Simulation summary

We ran r2SCAN+U on the (001) surface of MnVSbO6 [Pbcn] (top layer O, then O and O, from the bulk band edges) and found that its valence band maximum below the vacuum level is 6.29 eV.
When the (110) surface of BaMg2Si2O7 [C2/c] (ending in half a plane of O over O, from the bulk band edges) is calculated with HSE06, the valence band maximum below the vacuum level is 8.00 eV.
When the (01-12) surface of Cu4SnP10 [R3m] (top layer half a layer of CuP2, then Sn, from the bulk band edges) is calculated with HSE06, the valence band maximum below the vacuum level is 5.39 eV.
When the (0001) surface of GaGeAsS [P3m1] (top layer S, then Ga, from the bulk band edges) is calculated with HSE06, the valence band maximum below the vacuum level is 5.17 eV.